HSE06-D3(BJ)//r2SCAN+rVV10 predicts that the reaction Zn(OH)* + F* → Zn vacancy + ZnF(OH)(g) at a top Zn atom (originally bonded to 4 F and 1 O) on fluorinated wurtzite ZnO(10-10), with 11.9 F per nm² (1.34 nm² cell) (remark: not checked against measurements; the surface is metastable, as it has a lower form) has an energy cost of releasing the etch product from the surface into the gas phase of 2.90 eV. r2SCAN predicts that the fluorine-vacancy pair (F$_\text{O}$–V$_\text{O}$) in monoclinic ZrO$_2$ (charge +1, on the O site with 4 Zr at 2.15 to 2.27 Å and the O site with 3 Zr at 2.05 to 2.16 Å, atom: F with 3 Zr at 2.17 to 2.30 Å and 6 O at 2.50 to 2.80 Å, part of the defect) has a ground-state Bader charge of F of -0.81 e. ωB97M-V//PBE0-D3(BJ) gives the gas-phase reaction Al(NEt2)3 + H2S → Al(NEt2)2(SH) + HNEt2 (remark: not checked against measurements) a reaction enthalpy change, ΔH$_{rxn}$ (298 K) of -27.3 kJ/mol, a free energy change ΔG for the reaction at 298 K, 1 bar of -40 kJ/mol, a free energy change ΔG for the reaction at 500 K, 1 bar of -49 kJ/mol and a free energy change ΔG for the reaction at 700 K, 1 bar of -59 kJ/mol. r2SCAN gives an O atom (bonded to 2 Ga and 1 Zn; 3.66 Å from the defect) at interstitial H (charge -1; as a hydroxyl; nearest metals Zn at 2.3 Å, In at 2.4 Å, Zn at 2.4 Å, Zn at 2.5 Å and Zn at 2.8 Å) in amorphous-phase InGaZnO$_4$ (remark: such values missed their lab check; a learned potential made the glass; it may ionize in a larger cell; metals trap two of the electrons, and in HSE06 such forms are almost never as stable as charge +1; includes a lasting rearrangement of the glass) a ¹⁷O NMR quadrupolar coupling parameter C_Q of 4.73 MHz and a η (EFG) of 0.12. r2SCAN predicts that Ti on Ga's site in CuAu-I ordered InGaAs2 (P-4m2) (In and Ga in alternate (001) planes (the real alloy is mostly random), charge +1, atom: As with 1 Ti at 2.48 Å, 1 Ga at 2.51 Å and 2 In at 2.67 Å, 2.5 Å from the defect) has a ground-state Bader charge of As of -0.89 e and a change in As Bader charge relative to the perfect crystal of -0.20 e. r2SCAN ΔSCF on r2SCAN+rVV10 geometries predicts that a Si atom (in F3Si; bonded to 3 F, and to Mo of the surface) of reacted SiF4 (split into F3Si (on Mo) and F (on Mo)) on pristine Mo(110) (adsorbate coverage of 0.89 per nm²) (remark: its lab check passed, but had no case like this; other products may be lower) has an E$_B$(Si 2p3/2) (E$_F$ = 0, calibrated to one experimental line) of 101.82 eV. transition-state theory on rev-vdW-DF2//r2SCAN+rVV10 gives the reaction MoOF3* + H2 → MoHOF2* + HF on methylated amorphous SiO2 (a model of SiOCH), with 2.8 Si-CH3 and 1.4 OH per nm², carrying the product of O-H* + MoOF4 → O-MoOF3* + HF (1.45 nm² cell, gas at 10 Pa) (remark: not checked against measurements; one patch of a glass that a learned potential made; the reference surface relaxed to a lower form; the slab may have a lower form) a log10 of the site-normalised net rate (s⁻¹) at 150 °C, parallel reactions not considered of -15.0, a log10 of the site-normalised net rate (s⁻¹) at 250 °C, parallel reactions not considered of -11.6, a log10 of the site-normalised net rate (s⁻¹) at 350 °C, parallel reactions not considered of -9.4 and a log10 of the site-normalised net rate (s⁻¹) at 450 °C, parallel reactions not considered of -7.7. r2SCAN gives fcc Ir symmetric tilt Σ5 (310)/[001] GB with Si solute (area per solute atom of 0.94 nm²) (remark: this method missed its lab check) an E$_{seg}$ at the most favorable segregation site, relative to a substitutional site in bulk Ir (negative if bound) of -0.91 eV. r2SCAN + Landauer transport predicts that the (10-14)[1-210] symmetric tilt grain boundary in hcp Zr (remark: this method missed its lab check; may include another fault beside the boundary; may depend on the cell's size; the boundary changed form in its last relaxation) has an area-specific resistance of 2.92 fΩ m², a 1 − T̄ (T̄ = mean electron transmission probability) of 63.1 % and a Landauer G/A of 0.2159 ×10¹⁵ S/m². r2SCAN+rVV10 gives the reaction SiH2Cl2(g) → SiHCl2* + H* (dissociative adsorption) at two neighbouring rebonded atoms at a step's foot (bare Si and bare Si) on clean Si(001)-2×1 with rebonded SB steps (4.73 nm² cell) (remark: a structure isn't fully relaxed; the steps were kept buckled, though a level form with spins is lower in some methods) a ΔZPE of reaction (separated reactants → product) of 0.03 eV. DD-RSH-CAM gives a sodium-for-boron substitution in zincblende BAs (remark: not converged with the cell's size) an E(+/0) - E$_{VBM}$ of 0.40 eV, an E$_{CBM}$ - E(+/0) of 1.40 eV, an E(0/-) - E$_{VBM}$ of 1.06 eV and an E$_{CBM}$ - E(0/-) of 0.73 eV. rev-vdW-DF2//r2SCAN+rVV10 predicts that the reaction O-[C4H12NSi]* + Mo(NMe2)4 → O-Mo(NMe2)3* + [C4H12NSi]NMe2 (Mo(NMe2)4 = tetrakis(dimethylamido)molybdenum) at a full inhibitor layer of bis(dimethylamino)dimethylsilane (bound by SiMe2(NMe2)2 + H* → SiC4H12N* + C2H7N; 1.8 per nm²), less one molecule per cell, on a-Al$_2$O$_3$ with an OH site density of 7.2 sites/nm² (A = 1.11 nm² per cell) (remark: not checked against measurements; from a constrained structure, not a true saddle; its electronic state is in doubt; one patch of a glass that a learned potential made; the slab has a lower form; the true top may be higher) has an E$_{TS}$ − E$_{IS}$, with the adsorbed state as initial state (IS) of 2.63 eV. rev-vdW-DF2 gives Al(N(CH3)2)Cl adsorbed on Al-terminated θ-CuAl2(001) a Bader net charge Q$_{ads}$ of -0.01 e, a work-function difference between the surface with and without the adsorbate, one adsorbate per 1.46 nm² of 0.25 eV and a highest harmonic vibrational frequency of the adsorbate of 2994 cm-1. r2SCAN+rVV10//rev-vdW-DF2 gives the reaction Pt(MeCp)(CH3)* → Pt(MeCp)* + CH3* on Pt(111) (remark: the same calculation in rev-vdW-DF2 missed its lab check) an activation barrier relative to the adsorbed reactant of 0.59 eV. r2SCAN on r2SCAN+rVV10 geometries gives the reaction Si-O + HF → Si-F + H-O of one molecule with one Si-O bond in Si$_{36}$O$_{75}$H$_6$ model of amorphous SiO$_2$ with a 1:6 OH-to-Si ratio (attack on Si bonded to 4 O, cleaving one typical 1.61 Å bond to O that bridges 2 Si at 156°) (remark: barely checked against measurements; the glass is a bond-switching model; probably about 0.2 eV too low, to judge by coupled cluster on molecules; the attacked bond doesn't fully break) an E$_{TS}$ (vs. free gas + empty glass) of 1.17 eV and an activation energy E$_a$ from the lowest-energy pre-reaction state at the bond of 1.25 eV. r2SCAN-D4//ωB97X-D3(BJ) predicts that the gas-phase dissociative ionization e⁻ + CF3CH2CH3 → CF3CH2CH2⁺ + H + 2 e⁻ (parent molecule: 1,1,1-trifluoropropane) has a thermodynamic threshold energy at 0 K of 13.03 eV. rev-vdW-DF2//r2SCAN+rVV10 gives the reaction AlCl3 → AlCl2* + Cl* at a full inhibitor layer of aniline (bound by aniline → C6H6N* + ½ H2; 2.0 per nm²) on bare W(110) surface (A = 1.48 nm² per cell) (remark: not checked against measurements) a ΔE$_{TS}$ (vs. separated reactants) of -2.24 eV, an E$_{TS}$ − E$_{IS}$, with the adsorbed state as initial state (IS) of 0.27 eV and a ΔE$_r$ for forming the adsorbed products from the non-interacting reactants of -2.65 eV. r2SCAN gives Na substituted at the Cu position in non-crystalline Cu$_{50}$Ta$_{50}$ (site-averaged) (remark: not checked against measurements; a learned potential made the glass; only 2 sites gave a value) a substitution energy relative to bulk Na and bulk Cu of 2.64 eV. PBE0-D3(BJ)//ωB97X-D3(BJ) gives the reactant complex of the gas-phase reaction MoOCl4 + Si(CH3)(OSiH3)3 → MoO(CH3)Cl3 + SiCl(OSiH3)3 (singlet; second reactant: a molecular model of a methyl; surface modeled: a low-k organosilicate) (remark: not checked against measurements) a 298 K enthalpy referenced to the isolated reactants of -36.0 kJ/mol. ωB97M-V without VV10//ωB97X-D3(BJ) gives gaseous ZnEt(NEtMe) (name: ethyl(ethylmethylamido)zinc) (remark: not checked against measurements) a mean static electronic polarizability volume α′ of 14.9 Å3. CCSD(T)//ωB97X-D3(BJ) gives the gas-phase dissociative ionization e⁻ + SnOCl → SnO⁺ + Cl + 2 e⁻ (remark: not checked against measurements) a thermodynamic threshold energy at 0 K of 11.46 eV. harmonic transition-state theory on RPBE//rev-vdW-DF2 gives SiH$_3$I* dissociation into SiH$_3$* and I* on the Si-terminated C49-TiSi$_2$(021) surface (a < c < b) (remark: it probably has a faster way to split; the saddle is mainly another motion than the bond's breaking; further bonds break past the saddle; the reactant is unbound in this method, so this means little) a 200 °C forward rate constant, log10(k/s⁻¹) of 12.0, a 300 °C forward rate constant, log10(k/s⁻¹) of 12.0 and a 400 °C forward rate constant, log10(k/s⁻¹) of 12.1. HSE06 on r2SCAN+rVV10 geometries predicts that 2H-WS2 (P63/mmc) with V on 12.5% of the W sites (2.3×10²¹ cm⁻³) (bulk layered crystal, periodic array of neutral dopants, at the undoped r2SCAN+rVV10 lattice, no spin-orbit coupling) (remark: not checked against measurements) has a hole Fermi energy (E$_v$ − E$_F$) with the acceptors replaced by host atoms and their holes compensated by jellium of 0.773 eV. PBEsol + non-self-consistent spin-orbit coupling on rescaled r2SCAN geometries gives an isolated [110] nanowire with a diameter of 0.57 nm, made of AlIr (Pm-3m) (8 atoms/cell, cell formula Al$_4$Ir$_4$, 300 K, I ∥ wire axis) (remark: not checked against measurements) a G$_{ball}$ (ΔE$_F$ = -0.2 eV) of 2.96 G₀, a G$_{ball}$ (ΔE$_F$ = -0.1 eV) of 2.27 G₀, a G$_{ball}$ (ΔE$_F$ = +0.1 eV) of 1.34 G₀ and a G$_{ball}$ (ΔE$_F$ = +0.2 eV) of 2.56 G₀. r2SCAN + T-matrix and Boltzmann transport predicts that a manganese-for-silicon substitution in zincblende Ge$_{0.5}$Si$_{0.5}$ (neutral defect with 3 unpaired electrons, host modeled as ordered) (remark: this method missed its lab check; leaves out scattering by the defect's spin or reorientation; rough, as its electronic state depends on the k-points; the real, disordered material conducts heat much less well; sensitive to a small gap between the defect's levels) has a lattice thermal conductivity at 300 K for a defect concentration of 1 × 10¹⁷ cm⁻³ of 125 W m⁻¹ K⁻¹, a lattice thermal conductivity at 300 K for a defect concentration of 1 × 10¹⁸ cm⁻³ of 109 W m⁻¹ K⁻¹, a phonon thermal conductivity at 300 K and a defect density of 1 × 10¹⁹ cm⁻³ of 70.2 W m⁻¹ K⁻¹ and a κ$_{latt}$(300 K) at a defect concentration of 1×10²⁰ cm⁻³ of 28.7 W m⁻¹ K⁻¹. LDA predicts that monoclinic (P21/c) ZrO2 with Gd on 6.25% of the cation sites and compensating vacancies on 1.56% of the O sites (clamped to the polar phase's (001) plane at +3% biaxial strain, in its own lowest orientation, one quasi-random Zr30Gd2O63 cell) (remark: not checked against measurements) has a relative energy with respect to the ferroelectric Pca2_1 film of -94.0 meV per formula unit. optB88-vdW//rev-vdW-DF2 gives the dissociation of adsorbed TiNI$_2$ into adsorbed TiNI and I on the N/Ti-terminated TiN(100) surface (remark: this method puts whole depositions too far uphill) a reaction energy with each species adsorbed separately of 0.97 eV. rev-vdW-DF2 gives tricarbonyl(1,3-cyclohexadiene)ruthenium adsorbed on bare Cu(111) (coverage 1.14 per nm², reacted: split into RuC8H8O2 (on Cu) and CO (on Cu), 1 Ru-C bond opened) (remark: the same calculation in r2SCAN+rVV10 missed its lab check; other products may be lower) an E$_{ads}$ for reactive adsorption from the gas phase (negative if exothermic) of -1.37 eV. ωB97M-V//ωB97X-D3(BJ) gives gaseous MoCl4(NCMe) (name: (acetonitrile)tetrachloromolybdenum) (remark: not checked against measurements) a vertical ionisation energy (VIE) of 8.37 eV, an IE_ad of 8.24 eV, a vertical first electron affinity of 1.74 eV, an adiabatic electron affinity EA_ad of 2.57 eV and a vertical detachment energy (VDE) of the anion of 3.26 eV. HSE06 predicts that HfO$_2$ in the polar orthorhombic Pca2_1 phase (at zero stress) has a cell length a of 5.245 Å, a unit-cell dimension along the b axis of 5.034 Å and a lattice parameter c of 5.061 Å. PBEsol predicts that S substituting for Co at the Σ5 (310)[001] symmetric tilt grain boundary in fluorite CoSi2 (one solute atom per 0.89 nm²) (remark: not checked against measurements; a lower, rearranged form isn't counted; the fracture surfaces are metastable) has a Rice-Wang change in cleavage work per impurity atom (negative when embrittling), impurity left in place on cleavage of -3.01 eV. HSE06 ΔSCF on r2SCAN geometries predicts that nitrogen at an interstitial site in bixbyite In$_2$O$_3$ (charge +3, atom: In with 6 O at 2.08 to 2.43 Å, 2.8 Å from the defect) (remark: such values missed their lab check, which had only other elements) has an In 3d XPS chemical shift vs. the equivalent site in the defect-free crystal of 1.37 eV and an In 3d core-level shift with respect to the site-averaged pristine bulk value of 1.33 eV.